DFT results

Mo3Pt5 (space group Pbam) by DFT-r2SCAN => density 17.22 g/cm3, average distance from each atom to its closest neighbor 2.723 Å, lattice constant a 5.598 Å, lattice parameter b 11.27 Å, unit-cell parameter c 3.862 Å, shortest Pt nearest-neighbor distance 2.734 Å
KLiNb2S6 (space group R3) by DFT-PBEsol => density 2.813 g/cm3, average distance from each atom to its closest neighbor 2.434 Å, lattice constant a 6.118 Å, unit-cell parameter c 23.17 Å, average S-site bond length (first coordination sphere) 2.471 Å